Formula, Space group, System, Theory, Remark, Result
CoTaZrSi2, "I-4m2, No. 119", -, PBEsol, -, minimum optical phonon frequency ω_min at the Γ point (imaginary modes negative) 103.5 cm-1
Pd6Fe2V, "Fmmm, No. 69", -3% uniaxial strain parallel to [001], PBEsol, doubtful, longest Pd–neighbour distance in the first coordination sphere 2.847 angstrom; mean transverse strain ε_trans 1.202 %
In3Au4Sb, "Cmmm, No. 65", -, PBEsol, -, formation energy per atom -0.11 eV/atom
PtCr, "P4/mmm, No. 123", -1% uniaxial strain parallel to [001], mBEEF, -, volume 13.7 Å^3/atom
ZnAg2SiS2Te2, "Cm, No. 8", -, PET-MAD-S 1.6 (machine-learned potential), -, v_t (polycrystal) 1.816 km/s; elastic Debye temperature θ_D 208.2 K
PbSnS2, Amm2, -, AFQMC, -, atomisation energy per atom 3.734 eV/atom
TiWMn, I4mm, +2% biaxial strain in the (110) plane, mBEEF, doubtful: the reference from which the result counts may be unsound, E(ε) − E(0) 11.29 meV atom⁻¹; average in-plane stress (tensile positive) 8.078 GPa
Ru2ScZr2Mg, "P4/mmm, No. 123", -, r²SCAN, -, N(E) within ~0.4 eV of E_F 0.526 states/eV per atom; total energy with respect to the I4mm-ordered phase 8.947 meV atom⁻¹